Computed values

DFT (PBEsol) predicts that a sheet of PtNbS4 (in-plane ε_xx = ε_yy = +1.2%) (remark: doubtful: the average over energy may be far from the value at the Fermi level itself, and can even change the other way) has a density of states within about 0.2 eV of the Fermi level of 0.584 states/eV per atom. LDA (VWN) predicts that monoclinic Mo3NbC2N2 [Pm] ((010) biaxial strain, ε = -2.4%) has a density of states within about 0.2 eV of the Fermi level of 0.298 states/eV per atom. RPBE predicts that WMoIrPt [Pmm2] has a density of states within about 0.2 eV of the Fermi level of 0.511 states/eV per atom and a mean Fermi velocity of 5.273 10⁵ m/s. DFT-LDA gives a sheet of TiSe2 (at the lattice parameters of TaSe2) a density of states within about 0.2 eV of the Fermi level of 0.328 states/eV per atom. DFT (PBEsol) gives rhombohedral NbTaTi2N4 [R3m] ((0001) biaxial strain, ε = -0.8%) a density of states within about 0.2 eV of the Fermi level of 0.422 states/eV per atom, an energy relative to the unstrained cell of 1.788 meV/atom and a mean in-plane stress, positive in tension of -3.691 GPa. DFT (PBEsol) gives monoclinic CrCo2CuO4 [C2/m] (+1% (001) biaxial strain, out-of-plane dimension fixed) a density of states within about 0.2 eV of the Fermi level of 0.249 states/eV per atom, a spin polarisation near the Fermi level of 12.86 %, a largest spin moment on one atom of 3.329 μB, an energy relative to the unstrained cell of 2.990 meV/atom and a mean in-plane stress, positive in tension of 5.095 GPa. DFT (PBEsol) predicts that cubic Pb3V [Pm-3n] has a density of states within about 0.2 eV of the Fermi level of 0.861 states/eV per atom, a spin polarisation near the Fermi level of 25.10 % and a largest spin moment on one atom of 2.507 μB. RPBE gives inverse perovskite InSc3C (remark: doubtful) a density of states within about 0.2 eV of the Fermi level of 0.154 states/eV per atom. DFT-LDA gives gamma-TiH [P42/mmc] a density of states within about 0.2 eV of the Fermi level of 0.593 states/eV per atom and a mean Fermi velocity of 2.571 10⁵ m/s. DFT (PBEsol) gives ZrSi3C2Ge2 [R3m] (at 8 GPa) a density of states within about 0.2 eV of the Fermi level of 0.359 states/eV per atom. DFT (PBEsol) gives orthorhombic MoB4 [Immm] ((001) biaxial strain, ε = -1%) a density of states within about 0.2 eV of the Fermi level of 0.076 states/eV per atom, an energy relative to the unstrained cell of 3.719 meV/atom and a mean in-plane stress, positive in tension of -7.087 GPa. RPBE gives orthorhombic NiCoFe2B2 [Fmm2] ((001) biaxial strain, ε = +2.25%) a density of states within about 0.2 eV of the Fermi level of 0.961 states/eV per atom, a spin polarisation near the Fermi level of -39.33 % and a largest spin moment on one atom of 1.758 μB. optB88-vdW predicts that B2 AlSc [Pm-3m] ((001) biaxial strain, ε = -0.5%) has a density of states within about 0.2 eV of the Fermi level of 0.423 states/eV per atom, a mean Fermi velocity of 4.380 10⁵ m/s, an energy relative to the unstrained cell of 0.126 meV/atom and a mean in-plane stress, positive in tension of -0.212 GPa. rev-vdW-DF2 predicts that tetragonal NbZrN2 [P4/mmm] (+1% uniaxial deformation along [001]) has a density of states within about 0.2 eV of the Fermi level of 0.449 states/eV per atom, an energy relative to the unstrained cell of 1.658 meV/atom and a uniaxial stress, positive in tension of 5.261 GPa. rev-vdW-DF2 gives PbTi4C3Ge2 [R3m] (at 6 GPa) a density of states within about 0.2 eV of the Fermi level of 0.419 states/eV per atom. DFT (PBE) gives B33 ZrCu a density of states within about 0.2 eV of the Fermi level of 0.980 states/eV per atom, a mean Fermi velocity of 2.332 10⁵ m/s and an energy relative to the Cm structure of 4.72 meV/atom.